DFT results

SOGGA gives AlC$_2$SbZr$_4$ (11$\bar{2}$0) (P$\bar{6}$m2, no. 187) (8.3 Å slab) a near-Fermi-level density of states (DOS, window half-width ≈ 0.2 eV) of 0.520 states/eV per atom. r²SCAN predicts that Ga$_2$RuY$_6$ (P$\bar{6}$2m, no. 189) has a near-Fermi-level density of states (DOS, window half-width ≈ 0.2 eV) of 0.999 states/eV per atom. GGA-PBEsol gives a (010) surface slab of Cu$_5$GePd$_6$ (≈13-Å-thick layer with the outermost Cu substituted by Pt, indices in the ordered crystal's lattice basis) a near-Fermi-level density of states (DOS, window half-width ≈ 0.2 eV) of 0.544 states/eV per atom. TM predicts that Pd$_3$W (I4/mmm, no. 139) has a near-Fermi-level density of states (DOS, window half-width ≈ 0.2 eV) of 0.662 states/eV per atom and an avg. Fermi velocity v$_F$ of 3.864 10⁵ m/s. HSE predicts that HfNiPd (110) (I4mm, no. 107) (9.3 Å slab) has a near-Fermi-level density of states (DOS, window half-width ≈ 0.2 eV) of 0.315 states/eV per atom. DFT-LDA gives Ca2BiSb (R3m) a near-Fermi-level density of states (DOS, window half-width ≈ 0.2 eV) of 0.191 states/eV per atom and an avg. Fermi velocity v$_F$ of 2.831 10⁵ m/s. HSE gives Rh$_8$Ti (110) (I4/mmm, no. 139) (11.4 Å slab) a near-Fermi-level density of states (DOS, window half-width ≈ 0.2 eV) of 0.856 states/eV per atom. GGA-PBEsol predicts that Bi$_3$C$_2$Sc$_6$ (101) (I4/mmm, no. 139) (13.0 Å slab) has a near-Fermi-level density of states (DOS, window half-width ≈ 0.2 eV) of 0.500 states/eV per atom. GGA-PBEsol predicts that a (110) surface slab of Hf$_3$Pt$_2$Sc (≈8-Å-thick layer with the outermost Sc substituted by Li, indices in the ordered crystal's lattice basis) has a near-Fermi-level density of states (DOS, window half-width ≈ 0.2 eV) of 0.904 states/eV per atom. DFT-LDA gives a two-dimensional structure of HfScTe$_4$ (P2/m, no. 10) (layer count 3) a near-Fermi-level density of states (DOS, window half-width ≈ 0.2 eV) of 0.362 states/eV per atom. rev-vdW-DF2 gives Hf2VC3 (I4/mmm) a near-Fermi-level density of states (DOS, window half-width ≈ 0.2 eV) of 0.381 states/eV per atom. HSEsol gives Ni$_3$Rh (111) (Pm$\bar{3}$m, no. 221) (8.2 Å slab) (remark: doubtful: the run may have ended in a false, metastable or unconverged electronic or spin state) a near-Fermi-level density of states (DOS, window half-width ≈ 0.2 eV) of 0.281 states/eV per atom, a spin polarization near E$_F$ of -34.12 % and a largest on-site spin moment of 1.180 Bohr magnetons. HISS predicts that Ni$_2$W (10$\bar{1}$0) (P6/mmm, no. 191) (14.0 Å slab) has a near-Fermi-level density of states (DOS, window half-width ≈ 0.2 eV) of 0.612 states/eV per atom. GGA-PBEsol gives CrV$_5$ (10$\bar{1}$0) (P6$_3$/mmc, no. 194) (12.8 Å slab) a near-Fermi-level density of states (DOS, window half-width ≈ 0.2 eV) of 0.978 states/eV per atom. GGA-PBEsol predicts that Ge$_3$NiY (100) (Cmmm, no. 65) (4.0 Å slab) (remark: doubtful) has a near-Fermi-level density of states (DOS, window half-width ≈ 0.2 eV) of 0.572 states/eV per atom. r²SCAN predicts that As$_4$La$_5$S (I4/mmm, no. 139) has a near-Fermi-level density of states (DOS, window half-width ≈ 0.2 eV) of 0.238 states/eV per atom.